Simulation summary

Within LDA, antipolar orthorhombic Pbca Hf0.75Zr0.25O2 with a calcium cation fraction of 6.25% and a compensating oxygen-vacancy concentration of 3.12% of O sites (fully relaxed, single Hf23Zr7Ca2O62 SQS) (remark: not checked against measurements) is found to have a shortest pseudocubic lattice parameter of 4.957 Å, a second-longest pseudocubic lattice parameter of 5.046 Å and a largest of the three pseudocubic cell lengths of 5.201 Å.
the polar Pca2₁ phase of ZrO2 with 6.25 cat.% Nd and compensating vacancies on 1.56% of O sites (on a (001) polar-phase template at 0% epitaxial strain, in its own energetically favored orientation, one Zr30Nd2O63 quasirandom configuration) was studied in LDA (remark: not checked against measurements), where its shortest pseudocubic lattice parameter equals 5.039 Å, its second-longest pseudocubic lattice parameter equals 5.069 Å and its largest of the three pseudocubic cell lengths equals 5.234 Å.
Within PBEsol, antipolar orthorhombic Pbca ZrO2 with a gadolinium cation fraction of 12.5% and a compensating oxygen-vacancy concentration of 3.12% of O sites (on a (111) polar-phase template at +2% epitaxial strain, in its own energetically favored orientation, one Zr28Gd4O62 quasirandom configuration) (remark: not checked against measurements) is found to have a shortest pseudocubic lattice parameter of 5.128 Å, a second-longest pseudocubic lattice parameter of 5.183 Å and a largest of the three pseudocubic cell lengths of 5.289 Å.
Within PBEsol, antipolar orthorhombic Pbca HfO2 with a lanthanum cation fraction of 6.25% and a compensating oxygen-vacancy concentration of 1.56% of O sites (on a (111) polar-phase template at +1% epitaxial strain, in its own energetically favored orientation, one Hf30La2O63 quasirandom configuration) (remark: not checked against measurements) is found to have a shortest pseudocubic lattice parameter of 5.045 Å, a second-longest pseudocubic lattice parameter of 5.103 Å and a largest of the three pseudocubic cell lengths of 5.268 Å.
tetragonal HfO2 in P42/nmc with Ca at 3.12% of the cation sites, compensating O vacancies at 1.56% and non-compensating O vacancies at 3.12% of the O sites (fully relaxed, single Hf31CaO61 SQS) was studied in HSE06 (remark: not checked against measurements; the tetragonal cell is distorted, and is tetragonal only on average), where its shortest pseudocubic lattice parameter equals 5.069 Å, its second-longest pseudocubic lattice parameter equals 5.078 Å and its largest of the three pseudocubic cell lengths equals 5.178 Å.
Within r2SCAN+rVV10, the polar Pca2₁ phase of ZrO2 with 6.25 cat.% Sr and compensating vacancies on 3.12% of O sites (on a (001) polar-phase template at -2% epitaxial strain, in its own energetically favored orientation, one Zr30Sr2O62 quasirandom configuration) (remark: not checked against measurements) is found to have a shortest pseudocubic lattice parameter of 4.965 Å, a second-longest pseudocubic lattice parameter of 5.188 Å and a largest of the three pseudocubic cell lengths of 5.319 Å.
antipolar orthorhombic (Pbca) ZrO2 with Lu on 6.25% of the cation sites and compensating vacancies on 1.56% of the O sites (clamped to the polar phase's (111) plane at +2% biaxial strain, in its own lowest orientation, one quasi-random Zr30Lu2O63 cell) was studied in LDA (remark: not checked against measurements), where its shortest pseudocubic lattice parameter equals 5.046 Å, its second-longest pseudocubic lattice parameter equals 5.095 Å and its largest of the three pseudocubic cell lengths equals 5.248 Å.
Within PBEsol, Ca+Ta co-substituted Hf0.5Zr0.5O2 with the tetragonal P42/nmc structure (cation-site fractions: 6.25% Ca, 12.5% Ta) (fully relaxed, single Hf13Zr13Ta4Ca2O64 SQS) (remark: not checked against measurements; the tetragonal cell is distorted, and is tetragonal only on average) is found to have a shortest pseudocubic lattice parameter of 5.066 Å, a second-longest pseudocubic lattice parameter of 5.083 Å and a largest of the three pseudocubic cell lengths of 5.266 Å.
Within r2SCAN+rVV10, non-polar orthorhombic (Pbcn) Hf0.5Zr0.5O2 with Al on 6.25% of the cation sites and Ta on 6.25% of the cation sites (clamped to the polar phase's (001) plane at 0% biaxial strain, in its own lowest orientation, one quasi-random Hf14Zr14Al2Ta2O64 cell) (remark: not checked against measurements) is found to have a shortest pseudocubic lattice parameter of 4.998 Å, a second-longest pseudocubic lattice parameter of 5.252 Å and a largest of the three pseudocubic cell lengths of 5.549 Å.
Within r2SCAN, tetragonal (P42/nmc) HfO2 with N on 3.12% and H on 3.12% of the anion sites (Hf32O60N2H2 periodic cell, no epitaxial constraint, relaxed lattice) (remark: not checked against measurements; the tetragonal cell has distorted in this method) is found to have a shortest pseudocubic lattice parameter of 5.069 Å, a second-longest pseudocubic lattice parameter of 5.072 Å and a largest of the three pseudocubic cell lengths of 5.197 Å.
non-polar orthorhombic (Pbcn) ZrO2 with N on 3.12% of the anion sites and Cl on 3.12% of the anion sites (stress-free, Zr32O60N2Cl2 cell) was studied in r2SCAN (remark: not checked against measurements), where its shortest pseudocubic lattice parameter equals 5.039 Å, its second-longest pseudocubic lattice parameter equals 5.256 Å and its largest of the three pseudocubic cell lengths equals 5.728 Å.
Within LDA, the polar Pca2₁ phase of HfO2 with 6.25 cat.% Sc and compensating vacancies on 1.56% of O sites (on a (001) polar-phase template at -2% epitaxial strain, in its own energetically favored orientation, one Hf30Sc2O63 quasirandom configuration) (remark: not checked against measurements) is found to have a shortest pseudocubic lattice parameter of 4.877 Å, a second-longest pseudocubic lattice parameter of 5.071 Å and a largest of the three pseudocubic cell lengths of 5.197 Å.
antipolar orthorhombic Pbca ZrO2 with an indium cation fraction of 6.25% and a compensating oxygen-vacancy concentration of 1.56% of O sites (on a (111) polar-phase template at +2% epitaxial strain, in its own energetically favored orientation, one Zr30In2O63 quasirandom configuration) was studied in r2SCAN+rVV10 (remark: not checked against measurements), where its shortest pseudocubic lattice parameter equals 5.089 Å, its second-longest pseudocubic lattice parameter equals 5.149 Å and its largest of the three pseudocubic cell lengths equals 5.298 Å.
Hf0.5Zr0.5O2:Al,H (antipolar Pbca, Al = 3.12% of cations, H = 1.56% of anions) (fully relaxed, single Zr16Hf15AlO63H SQS) was studied in LDA (remark: not checked against measurements), where its shortest pseudocubic lattice parameter equals 4.959 Å, its second-longest pseudocubic lattice parameter equals 5.000 Å and its largest of the three pseudocubic cell lengths equals 5.179 Å.
Within PBEsol, monoclinic (P21/c) Hf0.5Zr0.5O2 with Ag on 6.25% of the cation sites and compensating vacancies on 4.69% of the O sites (stress-free, one quasi-random Hf15Zr15Ag2O61 cell) (remark: not checked against measurements) is found to have a shortest pseudocubic lattice parameter of 5.120 Å, a second-longest pseudocubic lattice parameter of 5.186 Å and a largest of the three pseudocubic cell lengths of 5.303 Å.
Within r2SCAN, tetragonal (P42/nmc) Hf0.5Zr0.5O2 with N on 3.12% of the anion sites and compensating vacancies on 1.56% of the O sites (clamped to the polar phase's (111) plane at +2% biaxial strain, in its own lowest orientation, one quasi-random Hf16Zr16O61N2 cell) (remark: not checked against measurements; the tetragonal cell is distorted, and is tetragonal only on average) is found to have a shortest pseudocubic lattice parameter of 5.114 Å, a second-longest pseudocubic lattice parameter of 5.127 Å and a largest of the three pseudocubic cell lengths of 5.219 Å.
Within PBEsol, Ti-doped polar orthorhombic Hf0.5Zr0.5O2 (Pca2₁) with Ti on 12.5% of cation sites (on a (001) polar-phase template at 0% epitaxial strain, in its own energetically favored orientation, one Hf14Zr14Ti4O64 quasirandom configuration) (remark: not checked against measurements) is found to have a shortest pseudocubic lattice parameter of 4.992 Å, a second-longest pseudocubic lattice parameter of 5.029 Å and a largest of the three pseudocubic cell lengths of 5.225 Å.
Within PBEsol, Ge+Sn co-substituted ZrO2 with the tetragonal P42/nmc structure (cation-site fractions: 3.12% Ge, 3.12% Sn) (fully relaxed, single Zr30GeSnO64 SQS) (remark: not checked against measurements) is found to have a shortest pseudocubic lattice parameter of 5.066 Å, a second-longest pseudocubic lattice parameter of 5.068 Å and a largest of the three pseudocubic cell lengths of 5.184 Å.
polar orthorhombic (Pca21) HfO2 with Ce on 12.5% of the cation sites (clamped to the polar phase's (001) plane at -2% biaxial strain, in its own lowest orientation, one quasi-random Hf28Ce4O64 cell) was studied in r2SCAN (remark: not checked against measurements), where its shortest pseudocubic lattice parameter equals 4.983 Å, its second-longest pseudocubic lattice parameter equals 5.183 Å and its largest of the three pseudocubic cell lengths equals 5.313 Å.
Within r2SCAN+rVV10, antipolar orthorhombic (Pbca) ZrO2 with Ba on 6.25% of the cation sites and Mo on 6.25% of the cation sites (stress-free, one quasi-random Zr28Ba2Mo2O64 cell) (remark: not checked against measurements) is found to have a shortest pseudocubic lattice parameter of 5.085 Å, a second-longest pseudocubic lattice parameter of 5.133 Å and a largest of the three pseudocubic cell lengths of 5.280 Å.
Within PBEsol, antipolar orthorhombic Pbca Hf0.5Zr0.5O2 with a calcium cation fraction of 6.25% and a compensating oxygen-vacancy concentration of 3.12% of O sites (on a (111) polar-phase template at +2% epitaxial strain, in its own energetically favored orientation, one Hf15Zr15Ca2O62 quasirandom configuration) (remark: not checked against measurements) is found to have a shortest pseudocubic lattice parameter of 5.061 Å, a second-longest pseudocubic lattice parameter of 5.134 Å and a largest of the three pseudocubic cell lengths of 5.289 Å.
monoclinic (P21/c) ZrO2 with Si on 3.12% of the cation sites and Ce on 3.12% of the cation sites (stress-free, one quasi-random Zr30SiCeO64 cell) was studied in HSE06 (remark: not checked against measurements), where its shortest pseudocubic lattice parameter equals 5.173 Å, its second-longest pseudocubic lattice parameter equals 5.176 Å and its largest of the three pseudocubic cell lengths equals 5.359 Å.
Hf0.5Zr0.5O2:Sc,H (antipolar Pbca, Sc = 6.25% of cations, H = 3.12% of anions) (fully relaxed, single Hf15Zr15Sc2O62H2 SQS) was studied in LDA (remark: not checked against measurements), where its shortest pseudocubic lattice parameter equals 4.964 Å, its second-longest pseudocubic lattice parameter equals 5.019 Å and its largest of the three pseudocubic cell lengths equals 5.183 Å.
antipolar orthorhombic Pbca Hf0.5Zr0.5O2 with a barium cation fraction of 6.25% and a compensating oxygen-vacancy concentration of 3.12% of O sites (on a (111) polar-phase template at 0% epitaxial strain, in its own energetically favored orientation, one Hf15Zr15Ba2O62 quasirandom configuration) was studied in r2SCAN+rVV10 (remark: not checked against measurements), where its shortest pseudocubic lattice parameter equals 5.012 Å, its second-longest pseudocubic lattice parameter equals 5.133 Å and its largest of the three pseudocubic cell lengths equals 5.295 Å.
(La, V) co-doped monoclinic HfO2 (P21/c) with 3.12% La and 3.12% V on the cation sites (fully relaxed, single Hf30LaVO64 SQS) was studied in r2SCAN+rVV10 (remark: not checked against measurements), where its shortest pseudocubic lattice parameter equals 5.099 Å, its second-longest pseudocubic lattice parameter equals 5.194 Å and its largest of the three pseudocubic cell lengths equals 5.257 Å.
Within HSE06, tetragonal (P42/nmc) Hf0.5Zr0.5O2 with Ho on 18.8% of the cation sites and compensating vacancies on 4.69% of the O sites (stress-free, one quasi-random Hf13Zr13Ho6O61 cell) (remark: not checked against measurements; the tetragonal cell is distorted, and is tetragonal only on average; nearer to cubic than to tetragonal) is found to have a shortest pseudocubic lattice parameter of 5.133 Å, a second-longest pseudocubic lattice parameter of 5.142 Å and a largest of the three pseudocubic cell lengths of 5.143 Å.
the polar Pca2₁ phase of HfO2 with 3.12 cat.% Sr and compensating vacancies on 1.56% of O sites (on a (001) polar-phase template at +2% epitaxial strain, in its own energetically favored orientation, one Hf31SrO63 quasirandom configuration) was studied in r2SCAN (remark: not checked against measurements), where its shortest pseudocubic lattice parameter equals 4.987 Å, its second-longest pseudocubic lattice parameter equals 5.136 Å and its largest of the three pseudocubic cell lengths equals 5.364 Å.
Within LDA, antipolar orthorhombic Pbca Hf0.5Zr0.5O2 with a beryllium cation fraction of 3.12% and a compensating oxygen-vacancy concentration of 1.56% of O sites (on a (111) polar-phase template at -2% epitaxial strain, in its own energetically favored orientation, one Zr16Hf15BeO63 quasirandom configuration) (remark: not checked against measurements) is found to have a shortest pseudocubic lattice parameter of 4.942 Å, a second-longest pseudocubic lattice parameter of 4.997 Å and a largest of the three pseudocubic cell lengths of 5.154 Å.
tetragonal HfO2 (P42/nmc) whose cation sites are 3.12% La and 3.12% Y and whose O sites are 1.56% vacant for charge compensation (fully relaxed, single Hf30LaYO63 SQS) was studied in LDA (remark: not checked against measurements; the tetragonal cell is distorted, and is tetragonal only on average), where its shortest pseudocubic lattice parameter equals 5.046 Å, its second-longest pseudocubic lattice parameter equals 5.047 Å and its largest of the three pseudocubic cell lengths equals 5.108 Å.
antipolar orthorhombic (Pbca) ZrO2 with Sn on 6.25% of the cation sites (clamped to the polar phase's (111) plane at 0% biaxial strain, in its own lowest orientation, one quasi-random Zr30Sn2O64 cell) was studied in r2SCAN (remark: not checked against measurements), where its shortest pseudocubic lattice parameter equals 5.052 Å, its second-longest pseudocubic lattice parameter equals 5.099 Å and its largest of the three pseudocubic cell lengths equals 5.277 Å.
Within LDA, antipolar orthorhombic Pbca Hf0.5Zr0.5O2 with a zinc cation fraction of 3.12% and a compensating oxygen-vacancy concentration of 1.56% of O sites (on a (111) polar-phase template at 0% epitaxial strain, in its own energetically favored orientation, one Zr16Hf15ZnO63 quasirandom configuration) (remark: not checked against measurements) is found to have a shortest pseudocubic lattice parameter of 4.979 Å, a second-longest pseudocubic lattice parameter of 5.027 Å and a largest of the three pseudocubic cell lengths of 5.197 Å.
the polar Pca2₁ phase of Hf0.5Zr0.5O2 with 3.12 cat.% Ba and compensating vacancies on 1.56% of O sites (on a (111) polar-phase template at -2% epitaxial strain, in its own energetically favored orientation, one Zr16Hf15BaO63 quasirandom configuration) was studied in PBEsol (remark: not checked against measurements), where its shortest pseudocubic lattice parameter equals 5.004 Å, its second-longest pseudocubic lattice parameter equals 5.047 Å and its largest of the three pseudocubic cell lengths equals 5.215 Å.